metal-insulator-metal stack of amorphous HfO2 and amorphous SiO2 with TiN(001) electrodes (oxygen excess of 1.7 nm⁻²), O atom (bonded to 2 Hf at 2.09 to 2.31 Å, 1 Ti at 2.19 Å and 1 La at 2.34 Å; bonded to the added La; 2.1 Å into the amorphous HfO2 from the electrode's outer plane) at La on Hf's site (2.9 Å into the amorphous HfO2 from the electrode's outer plane) in a stack by DFT-r2SCAN (remark: one small model of the interface; includes a wider rearrangement of the stack) => Bader charge of O (ground state) -1.38 e, gain of electrons on the atom with a core hole (in the bands within about 1 eV of the Fermi level) -0.01
hydrogen interstitial (H_i) in a-In-Ga-Zn-O with In:Ga:Zn = 1:4:1, 174-atom sample no. 2 by DD-PBE0 + transition-state theory with r²SCAN prefactors (remark: a learned potential made the glass; the activation energy is too high, to judge by measurements) => activation energy of the defect's diffusivity (charge +1, 100 to 400 °C) 1.38 eV, log10 of the diffusivity's Arrhenius prefactor in cm²/s (charge +1, 100 to 400 °C) -1.8
gas-phase reaction Al(CH3CH(CH3)O)(CH3)2 + Si(O)(OSiH3)3 → Al(CH3CH(CH3)O)(CH2)(CH3) + Si(OH)(OSiH3)3, second reactant: a molecular model of a non-bridging oxygen, which is an Si-O radical; surface modeled: silica by ωB97X-D3(BJ) (remark: the pair has a much lower bound form, so the molecule may stay on the site instead) => reaction entropy at 298 K and 1 bar -12.6 J/(mol K), zero-point contribution to the reaction enthalpy -1.9 kJ/mol
gas-phase reaction AlCl2(NiPr2) → AlHCl2 + iPrN=CMe2 by ωB97M-V//PBE0-D3(BJ) (remark: not checked against measurements) => reaction enthalpy at 298 K 155.2 kJ/mol, Gibbs energy of reaction at 298 K and 1 bar 97 kJ/mol, Gibbs energy of reaction at 500 K and 1 bar 57 kJ/mol, Gibbs energy of reaction at 700 K and 1 bar 16 kJ/mol
an isolated pair of neutral C and Pd atoms, lowest electronic state found, classical scattering by the repulsive part of the potential, by centre-of-mass energy by scalar-relativistic CCSD(T) (remark: not checked against measurements) => momentum-transfer cross section (at 100 eV) 2.33 Å², momentum-transfer cross section (at 300 eV) 1.44 Å², momentum-transfer cross section (at 1000 eV) 0.707 Å², momentum-transfer cross section (at 3000 eV) 0.310 Å²
gaseous Mo(MeCp)(CO)2(NO)⁻, anion of: dicarbonyl(methylcyclopentadienyl)(nitrosyl)molybdenum by ωB97M-V//ωB97X-D3(BJ) => ground-state spin multiplicity 2
Ga4NiY in Cmcm, r2SCAN structure, axes a < c < b by r²SCAN + SOC + Boltzmann transport with a constant mean free path (remark: not checked against measurements) => transverse orbital magnetoresistance Δρ/ρ (averaged over three axes, with field times mean free path at 100 T nm) 3.1 %, transverse orbital magnetoresistance Δρ/ρ (averaged over three axes, with field times mean free path at 1000 T nm) 58 %, longitudinal orbital magnetoresistance Δρ/ρ (averaged over three axes, with field times mean free path at 100 T nm) 1.2 %, longitudinal orbital magnetoresistance Δρ/ρ (averaged over three axes, with field times mean free path at 1000 T nm) 18 %
Rh in Fm-3m, free-standing 0.66 nm thick (111) film, 3 atomic layers, with 8 N atoms/nm² adsorbed in an ordered layer on the top face by PBEsol on rescaled r²SCAN geometries (remark: functionals differ widely on its moments) => density of states at the Fermi level (per atom of the conductor) 1.59 states/(eV atom)
monoclinic ZrO2 in P21/c, interstitial Mg by DD-RSH-CAM (remark: a lower state may be missing; a charge may not be stable; this method missed its lab check) => transition level above valence band (+2/+1) 5.42 eV, transition level below conduction band (+2/+1) 0.87 eV, transition level above valence band (+1/0) 5.47 eV, transition level below conduction band (+1/0) 0.82 eV
TiAl2 in Cmmm, antisite Ti on the Al sublattice (Ti_Al), site of multiplicity 4 and symmetry m2m, with the a axis shorter than b by RPBE + dilute-defect thermodynamics with r²SCAN vibrations (remark: not checked against measurements) => log10 of the equilibrium concentration per lattice site at 400 °C (stoichiometric crystal) -9.0, log10 of the equilibrium concentration per lattice site at 400 °C (0.2 at.% excess Al) -14.1, log10 of the equilibrium concentration per lattice site at 400 °C (0.2 at.% excess Ti) -4.0
substitutional N on the O site in amorphous Ga-Zn-O (Ga:Zn = 1:2), at an O site originally bonded to Ga at 1.87 Å, Zn at 1.99 Å, Zn at 2.20 Å, Zn at 2.21 Å by HSE06 (relaxed in HSE06) (remark: a learned potential made the glass; not checked against measurements, and a related check on crystals missed; one site in one model) => transition level below conduction band (+1/0) 1.81 eV, transition level below conduction band (0/-1) 1.12 eV, transition level above valence band (+1/-1) 1.12 eV, transition level above valence band (+1/0) 0.77 eV, transition level above valence band (0/-1) 1.47 eV
gas-phase reaction [ZnMe(SH)]2 → 2 ZnMe(SH) by ωB97M(2)//PBE0-D3(BJ) (remark: not checked against measurements) => dissociation enthalpy at 298 K 75.2 kJ/mol